Crystal & Symmetry & Case & Method & Remark & Result \\
\hline
α-Al2O3 & R-3c & F on O's site next to Zr on Al's site, in its lowest form at each charge & HSE06 & not checked against measurements & relaxation volume (charge +1, Fermi level at the valence band top) 13.4 Å³; relaxation volume (charge +1, Fermi level at the conduction band bottom) 21.6 Å³ \\
GaSb & - & (Zn$_\text{Ga}$ + V$_\text{Sb}$) complex, ground-state configuration in each charge state & DD-r2SCAN & not checked against measurements & relaxation volume (charge 0) -16.0 Å³; slope of the formation energy with tensile biaxial strain in the (001) plane (charge 0, minimum over orientations) 32 meV/%; slope of the formation energy with tensile biaxial strain in the (001) plane (charge 0, maximum over orientations) 126 meV/%; slope of the formation energy with tensile strain under uniaxial stress along [110] (charge 0, minimum over orientations) 7 meV/%; slope of the formation energy with tensile strain under uniaxial stress along [110] (charge 0, maximum over orientations) 116 meV/% \\
cubic CoSi & P2$_{1}$3 & Cl bound to the Co vacancy, Cl coordination: 5 Si + 2 Co & r2SCAN & rough, from a coarse k-mesh & relaxation volume 11.5 Å³ \\
NbSi2 & P6222 & O trapped at a vacancy of Nb, O next to 3 Si & r2SCAN & rough, from a coarse k-mesh & relaxation volume -0.3 Å³ \\
baddeleyite (ZrO$_{2}$) & - & (Nb$_\text{Zr}$ + Y$_\text{Zr}$) complex, ground-state configuration in each charge state & HSEsol & not checked against measurements & relaxation volume (charge -1, Fermi level at the valence band top) 5.4 Å³; relaxation volume (charge -1, Fermi level at the conduction band bottom) 4.4 Å³ \\
cubic Y2O3 & Ia-3 & interstitial Ga, in the lowest form on its migration path & PBEsol & not checked against measurements & relaxation volume (charge +3, Fermi level at the valence band top) 16.1 Å³; relaxation volume (charge +3, Fermi level at the conduction band bottom) 28.4 Å³ \\
beta-Ga2O3 & C2/m & N on O's site next to S on O's site, in its lowest form at each charge & DD-r2SCAN & not checked against measurements & relaxation volume (charge +3, Fermi level at the valence band top) 14.0 Å³; relaxation volume (charge +3, Fermi level at the conduction band bottom) 35.6 Å³; slope of the formation energy with tensile biaxial strain in the (001) plane (charge +3, Fermi level at the valence band top) -72 meV/%; slope of the formation energy with tensile strain under uniaxial stress along [100] (charge +3, Fermi level at the valence band top) 15 meV/% \\
sinoite (Si$_{2}$N$_{2}$O) & - & (Al$_\text{Si}$ + V$_\text{O}$) complex, ground-state configuration in each charge state & HSE06 & not checked against measurements & relaxation volume (charge -1, Fermi level at the valence band top) 1.3 Å³; relaxation volume (charge -1, Fermi level at the conduction band bottom) -8.0 Å³; slope of the formation energy with tensile biaxial strain in the (001) plane (charge -1, Fermi level at the valence band top) 47 meV/%; slope of the formation energy with tensile strain under uniaxial stress along [100] (charge -1, Fermi level at the valence band top) 65 meV/% \\
diamond cubic Si & Fd-3m & N on Si's site next to S on Si's site, in its lowest form at each charge & HSE06 & - & relaxation volume (charge 0) -22.6 Å³; slope of the formation energy with tensile biaxial strain in the (001) plane (charge 0) 174 meV/%; slope of the formation energy with tensile strain under uniaxial stress along [110] (charge 0, minimum over orientations) 9 meV/%; slope of the formation energy with tensile strain under uniaxial stress along [110] (charge 0, maximum over orientations) 154 meV/% \\
GaP & - & Zr$_\text{Ga}$, ground-state configuration in each charge state & DD-r2SCAN & not checked against measurements & relaxation volume (charge +1, Fermi level at the valence band top) 14.1 Å³; relaxation volume (charge +1, Fermi level at the conduction band bottom) 11.2 Å³; slope of the formation energy with tensile biaxial strain in the (001) plane (charge +1, Fermi level at the valence band top) -91 meV/%; slope of the formation energy with tensile strain under uniaxial stress along [110] (charge +1, Fermi level at the valence band top) -45 meV/% \\
cuprite (Cu$_{2}$O) & - & (Cl$_\text{O}$ + V$_\text{O}$) complex, ground-state configuration in each charge state & DD-r2SCAN & not checked against measurements & relaxation volume (charge +1, Fermi level at the valence band top) 0.3 Å³; relaxation volume (charge +1, Fermi level at the conduction band bottom) 3.6 Å³; slope of the formation energy with tensile biaxial strain in the (001) plane (charge +1, Fermi level at the valence band top, minimum over orientations) -1 meV/%; slope of the formation energy with tensile biaxial strain in the (001) plane (charge +1, Fermi level at the valence band top, maximum over orientations) 1 meV/%; slope of the formation energy with tensile strain under uniaxial stress along [110] (charge +1, Fermi level at the valence band top, minimum over orientations) -5 meV/%; slope of the formation energy with tensile strain under uniaxial stress along [110] (charge +1, Fermi level at the valence band top, maximum over orientations) 4 meV/% \\
zinc-blende InP & F-43m & interstitial K, in the lowest form on its migration path & HSE06 & the same calculation in r2SCAN missed its lab check & relaxation volume (charge +1, Fermi level at the valence band top) 26.1 Å³; relaxation volume (charge +1, Fermi level at the conduction band bottom) 40.3 Å³ \\
Pt & - & (Ag$_\text{Pt}$ + V$_\text{Pt}$) complex, in the lowest-energy configuration along its migration path & PBEsol & a rival form or path lies close; this method missed its lab check & relaxation volume -5.3 Å³ \\
hexagonal ZrB$_{2}$ & P6/mmm & C interstitial migration, C replacing B by kick-out, maximum-energy transition state for long-range migration in all three dimensions, coordination of C: 2 B + 2 Zr & r2SCAN & rough, from a coarse k-mesh & relaxation volume 10.4 Å³ \\
rhombohedral perovskite AlLaO$_{3}$ & - & (Mg$_\text{Al}$ + Sr$_\text{La}$) complex, ground-state configuration in each charge state & DD-r2SCAN & rough, as the host's stress is far from linear; not checked against measurements & relaxation volume (charge 0) 11.7 Å³; slope of the formation energy with tensile biaxial strain in the (001) plane (charge 0) -295 meV/%; slope of the formation energy with tensile strain under uniaxial stress along [100] (charge 0, minimum over orientations) -99 meV/%; slope of the formation energy with tensile strain under uniaxial stress along [100] (charge 0, maximum over orientations) -37 meV/% \\
CuAu-I ordered GaInAs$_{2}$ & P-4m2 & Ir$_\text{Ga}$, alloy with ordered site occupancies, energetically preferred defect structure taken separately for each charge & HSE06 & the spin is unsure; not checked against measurements & relaxation volume (charge 0) -3.7 Å³; slope of the formation energy with tensile biaxial strain in the (001) plane (charge 0) -47 meV/%; slope of the formation energy with tensile strain under uniaxial stress along [100] of the tetragonal cell (charge 0) -23 meV/% \\